First-principles data

## C4H16Br6N2Sn (space group Pnnm, no. 58)
r2SCAN+rVV10 results
electrons per atom (filled shells, N 2p): 3.5
band centre from the valence band top (filled shells, N 2p): -7.55 eV
electrons per atom (filled shells, H 1s): 0.6
band centre from the valence band top (filled shells, H 1s): -5.66 eV
electrons per atom (filled shells, Sn 5s): 1.2
band centre from the valence band top (filled shells, Sn 5s): -7.47 eV

## MgZnTe2 (space group Pmn21, no. 31)
r2SCAN+rVV10 results
electron density of states mass: 0.16 m_e
effective density of conduction states at 300 K: 1.7e+18 per cm³
distance to the next conduction band: 0.37 eV
hole mass: 0.68 m_e
hole density of states mass: 1.3 m_e
effective density of valence states at 300 K: 3.9e+19 per cm³

## SrNiIn6 (space group P4/mmm)
r2SCAN results
permittivity at 633 nm (ε1): -5.1
permittivity at 633 nm (ε2): 30

## Mn4GaSnC2 (space group P-6m2, no. 187)
r2SCAN results
largest spin moment within a sphere: 2.55 μB
best other order less best altermagnet: -36 meV per magnetic atom

## AgBi2F12 (space group P-1, no. 2)
r2SCAN+rVV10 shifted to the HSE06 gap results
refractive index at long wavelengths: 1.69
electronic permittivity: 2.86
refractive index at 589 nm: 1.74
birefringence at long wavelengths: 0.080
birefringence at 589 nm: 0.106
Abbe number: 14

## La3Ir2In3 (space group P-62m, no. 189)
r2SCAN results
width of hyperbolic range: 0.00 eV
mean interband ε2 from 800 to 2500 nm: 44

## Sr5Sn2P6 (space group Pbam, no. 55)
r2SCAN+rVV10 shifted to the HSE06 gap results
calculated onset above band gap: 0.22 eV
onset of direct absorption at 10 per μm: 2.22 eV
direct absorption at 589 nm: 8.0 per μm
efficiency of an ideal solar cell 0.5 μm thick by direct absorption: 21.0 %

## Tb5NiPb3 (space group P63/mcm, no. 193)
r2SCAN results
mean Bader basin volume (Tb): 20.0 Å³
mean Bader basin volume (Ni): 23.2 Å³
mean Bader basin volume (Pb): 40.3 Å³

## K2CaMgSb2 (space group P-4m2, no. 115)
r2SCAN+rVV10 results
mean Bader charge (K): 0.76 e
mean Bader charge (Ca): 1.34 e
mean Bader charge (Mg): 1.46 e
mean Bader charge (Sb): -2.16 e

## BaLaAg2 (space group P4/mmm)
r2SCAN results
field gradient Vzz (Ba): -6.57 ×10²¹ V/m²
field gradient's asymmetry (Ba): 0.00
quadrupole coupling size (Ba): 37.5 MHz
highest NQR line (Ba): 18.7 MHz
field gradient Vzz (La): 5.05 ×10²¹ V/m²
field gradient's asymmetry (La): 0.00

## MgZnGa (space group Amm2, no. 38)
r2SCAN results
interband ε2 (0.5 eV): 126
interband ε2 (0.75 eV): 58
interband ε2 (1 eV): 25
interband ε2 (1.25 eV): 26
interband ε2 (1.5 eV): 36
interband ε2 (2 eV): 25

## LiCaMnF6 (space group C2/c)
r2SCAN+U results
mean Bader basin volume (Li): 2.9 Å³
mean Bader basin volume (Ca): 12.0 Å³
mean Bader basin volume (Mn): 7.4 Å³
mean Bader basin volume (F): 14.8 Å³

## TlRuO3 (space group R-3, no. 148), Mössbauer hyperfine parameters of 99Ru
r2SCAN+rVV10 results
isomer shift against Ru metal (Ru): 0.00 mm/s
quadrupole coupling (Ru): 0.45 mm/s
field gradient Vzz (Ru): 5.83 ×10²¹ V/m²
field gradient's asymmetry (Ru): 0.00

## Na2LiGaAs2 (space group Cmce, no. 64)
r2SCAN results
band centre from the valence band top (filled shells, As 4p): -1.97 eV

## CuScSnS4 (space group Imma, no. 74)
r2SCAN results
electron mass (along a): 0.15 m_e
electron mass (along c): 0.21 m_e
electron mass (along b): 0.34 m_e

## Ni4Ga3Ge (space group R3, no. 146)
r2SCAN results
bulk modulus: 164 GPa